## polar orthorhombic (Pca21) Hf0.5Zr0.5O2 with S on 3.12% of the anion sites, unstressed, one Hf16Zr16O62S2 special quasi-random structure, single-domain, long axis labelled 1, positive 3 along the polarization relative to the fluorite parent phase
DFT (r2SCAN) results
remark: not checked against measurements
e33: -1.42 C/m²
e31: -1.66 C/m²
e32: -1.71 C/m²
e15: -0.26 C/m²
e24: 0.71 C/m²

## zircon-type HfSiO4, silicon antisite on the hafnium site, q = -2, point group C1
HSE06 at r²SCAN's lattice results
interatomic distance d_Si–O from the defect Si, averaged over 2 adjacent O atoms: 1.898 Å